{"formula": "ilmenite-type MnSnO3", "case": "+1.5% (0001) biaxial strain", "xc": "PBEsol", "maximum site-projected spin moment [μB]": 4.022, "elastic strain energy [meV per atom]": 4.910, "mean in-plane normal stress in the tension-positive convention [GPa]": 4.351}